Q: What does PBEsol on r2SCAN geometries give for a substitutional Cd impurity at the Ta site in N2TaTi (I4_1/amd, tetragonal) (an ordered alloy) (remark: not checked against measurements)?
A: The heat of solution of cadmium (references: bulk Cd and bulk Ta) is 4.21 eV.

Task: estimate the DD-PBE0 on r2SCAN geometries result for an extra Y atom in organosilicate low-k glass (SiCOH) with one methyl group bonded to each Si (charge 0, mean over cells' lowest sites) (remark: not checked against measurements; the glass is a bond-switching model).
Answer: solution energy with a gas-phase Y atom as reference -2.66 eV